First-principles data

DFT (r2SCAN) gives ordered In0.25Al0.75N (space group #160) (+3.6% biaxial strain in the (0001) plane) an energy relative to the unstrained cell of 36.37 meV/atom and a mean in-plane stress, positive in tension of 13.29 GPa.
rev-vdW-DF2 predicts that F8SrY2 (space group #12) (-1.5% uniaxial strain along [001], other dimensions held) has an energy relative to the unstrained cell of 1.525 meV/atom and a uniaxial stress, positive in tension of -2.352 GPa.
PET-MAD-S 1.6 (machine-learned potential) gives LiC2HO2 (space group #2) (+1.5% uniaxial strain along [100]) an energy relative to the unstrained cell of 0.244 meV/atom and a uniaxial stress, positive in tension of 0.576 GPa.
MACE-MPA-0 (machine-learned potential) predicts that HIOSr (space group #186) (-1% biaxial strain in the (0001) plane) has an energy relative to the unstrained cell of 1.051 meV/atom and a mean in-plane stress, positive in tension of -0.729 GPa.
PBEsol+D3 predicts that aluminum (Al) (space group #225) (-2.4% uniaxial strain along [111]) (remark: doubtful: the k-mesh, or the interpolation on it, may be too coarse) has an energy relative to the unstrained cell of 4.165 meV/atom and a uniaxial stress, positive in tension of -3.843 GPa.
Tersoff (force field) predicts that ordered Ge0.25Si0.75 (space group #63) (-2.25% biaxial strain in the (001) plane, other dimensions held) has an energy relative to the unstrained cell of 15.36 meV/atom and a mean in-plane stress, positive in tension of -5.565 GPa.
PET-OMat-S (machine-learned potential) predicts that F6NiZr (space group #225) (+1.5% biaxial strain in the (001) plane) has an energy relative to the unstrained cell of 4.633 meV/atom and a mean in-plane stress, positive in tension of 2.858 GPa.
mBEEF gives BaSr2CaSe4 (space group P2/m) (-3% uniaxial strain along [100]) an energy relative to the unstrained cell of 6.096 meV/atom and a uniaxial stress, positive in tension of -1.898 GPa.
MACE-MPA-0 (machine-learned potential) gives Cd3Mg3Se2Te4 (space group #156) (+1% biaxial strain in the (0001) plane) an energy relative to the unstrained cell of 1.291 meV/atom and a mean in-plane stress, positive in tension of 0.614 GPa.
DFT (r2SCAN) gives ordered Ge0.125Si0.875 (space group #156) (-1.5% biaxial strain in the (10-10) plane) an energy relative to the unstrained cell of 6.636 meV/atom and a mean in-plane stress, positive in tension of -3.523 GPa.
MACE-MPA-0 (machine-learned potential) gives Li3TaO4 (space group C2/m) (+2% biaxial strain in the (001) plane) an energy relative to the unstrained cell of 4.674 meV/atom and a mean in-plane stress, positive in tension of 3.678 GPa.
DFT (r2SCAN) gives BeZnTe2 (space group Pmn21) (-1.2% uniaxial strain along [001]) an energy relative to the unstrained cell of 0.677 meV/atom and a uniaxial stress, positive in tension of -0.703 GPa.
SCAN+rVV10 gives laitakarite (Bi4Se3) (-4.5% uniaxial strain along [1-100]) an energy relative to the unstrained cell of 8.435 meV/atom and a uniaxial stress, positive in tension of -2.006 GPa.
SCAN+rVV10 predicts that AuO2Sc (space group #166) (+2% biaxial strain in the (0001) plane) has an energy relative to the unstrained cell of 6.170 meV/atom and a mean in-plane stress, positive in tension of 4.100 GPa.
DFT (r2SCAN) predicts that HNaSeZn (space group #166) (+1.5% biaxial strain in the (11-20) plane, other dimensions held) has an energy relative to the unstrained cell of 2.040 meV/atom and a mean in-plane stress, positive in tension of 1.154 GPa.
PET-OMAD-S (machine-learned potential) predicts that zirconium monogermanide (ZrGe) (space group #63) (-3% biaxial strain in the (001) plane) has an energy relative to the unstrained cell of 23.86 meV/atom and a mean in-plane stress, positive in tension of -7.146 GPa.
MACE-MPA-0 (machine-learned potential) gives Ag2BaS4Sn (space group #23) (-3.6% uniaxial strain along [010]) an energy relative to the unstrained cell of 3.102 meV/atom and a uniaxial stress, positive in tension of -1.065 GPa.
MS-PBEl gives tetragonal silicon disulfide (space group #122) (+0.8% biaxial strain in the (001) plane) an energy relative to the unstrained cell of 0.194 meV/atom and a mean in-plane stress, positive in tension of 0.214 GPa.
DFT (PBEsol) predicts that AlAsB2P2 (space group #44) (+1% biaxial strain in the (100) plane) has an energy relative to the unstrained cell of 2.720 meV/atom and a mean in-plane stress, positive in tension of 2.928 GPa.
DFT (r2SCAN) gives GaMgSe2Te2Tl (space group #5) (+3% shear strain between [001] and [010]) an energy relative to the unstrained cell of 1.680 meV/atom and a shear stress of 0.579 GPa.
DFT (r2SCAN) predicts that BaNiO3 (space group P63mc) (-3% uniaxial strain along [11-20]) (remark: doubtful) has an energy relative to the unstrained cell of 5.865 meV/atom and a uniaxial stress, positive in tension of -4.882 GPa.
LAK predicts that AlB2N3 (space group #119) (+2.25% biaxial strain in the (110) plane) has an energy relative to the unstrained cell of 13.07 meV/atom and a mean in-plane stress, positive in tension of 12.98 GPa.
PET-OMat-S (machine-learned potential) predicts that 4H-silicon carbide (space group #186) (+3% shear strain between [0001] and [1-100]) has an energy relative to the unstrained cell of 4.585 meV/atom and a shear stress of 4.690 GPa.
r2SCAN+D3(BJ) predicts that Ag2ZrCl6 (space group R-3) (+2% biaxial strain in the (0001) plane) has an energy relative to the unstrained cell of 2.172 meV/atom and a mean in-plane stress, positive in tension of 0.688 GPa.
GFN1-xTB (tight binding) gives B4NP3 (space group #44) (+3% biaxial strain in the (010) plane, other dimensions held) an energy relative to the unstrained cell of 46.76 meV/atom and a mean in-plane stress, positive in tension of 16.37 GPa.
DFT (LDA) predicts that AsGaInSb (space group #156) (+1.5% biaxial strain in the (11-20) plane) has an energy relative to the unstrained cell of 4.498 meV/atom and a mean in-plane stress, positive in tension of 1.681 GPa.
SevenNet-l3i5 (machine-learned potential) gives GeHf2N (space group #194) (-1.2% biaxial strain in the (0001) plane) an energy relative to the unstrained cell of 3.098 meV/atom and a mean in-plane stress, positive in tension of -2.775 GPa.
PET-MAD-S 1.6 (machine-learned potential) gives Cd3Hg2S4Te (space group #44) (-3% biaxial strain in the (100) plane) an energy relative to the unstrained cell of 11.65 meV/atom and a mean in-plane stress, positive in tension of -2.209 GPa.
EAM (force field) gives Ag2Au (space group #12) (-2.25% biaxial strain in the (001) plane, other dimensions held) an energy relative to the unstrained cell of 14.81 meV/atom and a mean in-plane stress, positive in tension of -6.721 GPa.
r2SCAN+D3(BJ) gives ordered Sn0.5Ge0.5Se2 (space group #12) (+0.75% biaxial strain in the (100) plane) an energy relative to the unstrained cell of 1.209 meV/atom and a mean in-plane stress, positive in tension of 1.041 GPa.
DFT (PBEsol) predicts that silver aluminate (AgAlO2) (space group #33) (-3.6% biaxial strain in the (001) plane, other dimensions held) has an energy relative to the unstrained cell of 26.83 meV/atom and a mean in-plane stress, positive in tension of -10.28 GPa.
DFT (LDA) predicts that MgO6Sr5 (space group #12) (+3% biaxial strain in the (100) plane, other dimensions held) has an energy relative to the unstrained cell of 20.86 meV/atom and a mean in-plane stress, positive in tension of 6.859 GPa.